Computed values

[LAK on r²SCAN geometries] a-InGaZnO (In:Ga:Zn = 3:1:2), O atom (bonded to 3 In and 1 Zn at 2.13 to 2.20 Å), non-defective cell, melt-quench realization 7 (remark: such values missed their lab check; a learned potential made the glass; the sign means little, as η is near 1): NQCC C_Q for ¹⁷O = -1.09 MHz
[transition-state theory on PBE0-D3(BJ)] gas-phase reaction Hf(nPr)4 → HfH(nPr)3 + propene (remark: not checked against measurements; the saddle lies below the separated products): log10 of the HPL rate constant k∞ in s⁻¹ at 200 °C = -0.7, log10 of the HPL rate constant k∞ in s⁻¹ at 300 °C = 1.7, log10 of the HPL rate constant k∞ in s⁻¹ at 400 °C = 3.4
[r2SCAN meta-GGA] substitutional Al at the Hf site in an amorphous HfO₂ stack between Ti₃AlC(001) electrodes, interface #2, 9.1 Å from the electrode's outermost atomic layer, in amorphous HfO₂, CN = 7 (O), 7.2×10¹³/cm² (remark: one site in one model): electron transfer to the electrode from the defect (QTAIM/Bader), number of electrons = -0.13, Q_Bader(Al) = 2.59 e, shortest bond length of the Al atom, to O = 1.82 Å
[r2SCAN meta-GGA] amorphous In-Zn oxide (In:Zn = 1:1), In atom (bonded to 6 O; 2.82 Å from the defect) at interstitial H (charge -1; as a hydroxyl; nearest metals Zn at 2.5 Å, In at 2.6 Å, In at 2.7 Å, Zn at 2.8 Å and In at 2.8 Å) (remark: such values missed their lab check, which had only other elements; a learned potential made the glass; it may ionize in a larger cell; metals trap two of the electrons, and in HSE06 such forms are almost never as stable as charge +1; includes a lasting rearrangement of the glass): ¹¹⁵In NMR quadrupolar coupling parameter C_Q = -93 MHz, quadrupolar asymmetry parameter η_Q = 0.41
[CCSD(T)//ωB97X-D3(BJ)] gaseous SnMe3Br, name: bromotrimethyltin (remark: not checked against measurements): ionization energy without geometry relaxation = 9.70 eV, IP_ad = 9.15 eV, EA_adiab = 0.29 eV, E(neutral) − E(anion) at the anion's equilibrium geometry = 1.92 eV
[HSE06 + Boltzmann transport with a constant relaxation time] InPdLu (P6̄2m), DFT-r2SCAN optimised crystal structure (remark: the same calculation in r2SCAN missed its lab check on Hall coefficients for a constant mean free path; the mean Hall coefficient's sign depends on the scattering that is assumed; so anisotropic that a polycrystal's value can lie far from the mean): ordinary low-field Hall coefficient R_H for B ∥ a at 295 K (negative for electrons) = 1.30 ×10⁻¹⁰ m³/C, R_H (ordinary, B → 0, B ∥ c, T = 295 K, negative if electron-like) = 5.66 ×10⁻¹⁰ m³/C, ordinary Hall coefficient R_0 in the weak-field limit at 295 K, averaged over directions (negative for electron-like carriers) = 2.75 ×10⁻¹⁰ m³/C
[r2SCAN meta-GGA] amorphous InGaZnO4, O atom (bonded to 1 In and 2 Ga; 3.62 Å from the defect) at an O vacancy holding one H (charge -1; as H on metal; the missing O was bonded to 3 In and 1 Zn; nearest metals Zn at 1.6 Å, In at 2.0 Å, In at 2.3 Å, In at 2.5 Å and Ga at 3.6 Å) (remark: such values missed their lab check; a learned potential made the glass; metals trap two of the electrons, and in HSE06 such forms are almost never as stable as charge +1): NQCC C_Q for ¹⁷O = 5.68 MHz, quadrupolar asymmetry parameter η_Q = 0.52
[LAK ΔSCF on r²SCAN geometries] a-InGaZnO (In:Ga:Zn = 10:1:1), In atom (neighbours O at 2.08, 2.10, 2.13, 2.14 and 2.42 Å; nearest metal In at 3.16 Å; 3.72 Å from the defect) at interstitial H (charge +1; as a hydroxyl; nearest metals In at 2.6 Å, In at 2.6 Å, In at 3.0 Å, In at 3.1 Å and In at 3.2 Å) (remark: not checked against measurements; a learned potential made the glass; includes a lasting rearrangement of the glass; without the cell's charged background, about 0.2 eV higher per unit of positive charge): E_B(In 3d) − ⟨E_B(In 3d, defect-free film)⟩ = 0.59 eV
[ωB97M-V/SMD//B3LYP-D4] aqueous reaction Si(NH₂)₂(OH)-NHSiH₃ + H₃PO₄ + H₃O⁺ (Si–N cleavage, silicon nitride cluster model), reactants plus 3 explicit H2O, preformed etchant complex conc. 1 M, associative mechanism (remark: this method missed its lab check): complexation free energy at 25 °C (reactant complex minus separated reactants) = -29.0 kJ/mol, Gibbs energy of activation Δ‡G for TS1 measured from the isolated reactants (formation of the Si-O bond, 25 °C) = -28.0 kJ/mol, Gibbs free energy at 25 °C of adduct intermediate Int1 referenced to the infinitely separated reactants = -95.6 kJ/mol, G(TS2) − G(separated reactants) for H transfer at 25 °C = -44.1 kJ/mol, relative Gibbs energy of the adduct INT2 (25 °C, separated reactants as zero) = -67.6 kJ/mol, TS3 free energy referenced to the free reactants (H transfer, 25 °C) = -52.1 kJ/mol
[B3LYP-D4/C-PCM with no outer waters] aqueous [Zn(C3H4N2)(OH)(H2O)3]⁺, trigonal bipyramidal, singlet, ligand bound by 1 ring N, protonated at ring N; ligand, in any protonation state: pyrazole: harmonic wavenumber of the highest-frequency mode = 3835 cm-1
[HISS] H_i in a-In-Zn-O (In:Zn = 1:2), 156-atom supercell, sample 7, E_F at the CBM, referenced to ½H₂ (remark: a learned potential made the glass; the activation energy is too high, to judge by measurements; a lower path may be missing): formation energy of the most stable site plus percolation barrier for migration, charge +1 = 0.41 eV
[LAK on r²SCAN geometries] amorphous In-Ga-Zn oxide (In:Ga:Zn = 4:1:1), In atom (bonded to 6 O at 2.11 to 2.31 Å), defect-free, quenched sample 2 (remark: such values missed their lab check, which had only other elements; a learned potential made the glass): ¹¹⁵In NMR quadrupolar coupling parameter C_Q = 219 MHz